With ωB97M-V//r²SCAN+rVV10, we obtain for the reaction HfCl4 → HfCl3* + Cl* at a full inhibitor layer of benzotriazole (bound by benzotriazole + OH* → C6H4N3* + H2O; 4.2 per nm²), less one molecule per cell, on non-crystalline HfO2 with 6.7 surface OH groups per square nanometer (1.19 nm² cell) (remark: not checked against measurements; one patch of a glass that a learned potential made; other bonds change too) a reaction energy (from the separated reactants to the adsorbed products) of -1.63 eV.